Simulation summary

formula & system & theory & remark & result \\
\hline
MoF$_6$ on Mo(110) with 14.3 preadsorbed Zn atoms per nm² & 1.12 nm² cell & rev-vdW-DF2 & - & minimum adsorbate–surface F–Zn distance 2.04 Å; maximum Mo–F bond distance in the adsorbate 2.02 Å \\
BF3 adsorbed on bare amorphous InGaZnO4 & coverage 0.86 per nm², intact & r²SCAN+rVV10 & one small patch, and a learned potential made the glass & shortest F-Zn bond length between adsorbate and surface 2.02 Å; shortest B-O bond length between adsorbate and surface 1.49 Å; largest change in boron-fluorine bond length on adsorption 0.225 Å \\
atomic F adsorbed on fluorinated wurtzite ZnO(10-10), with 11.9 F per nm² & coverage 0.75 per nm² & r²SCAN+rVV10 & the gap nearly closes, so it's sensitive to the cell and method; the surface is metastable, as it has a lower form; a bond of the surface opens & shortest F-Zn bond length between adsorbate and surface 2.03 Å \\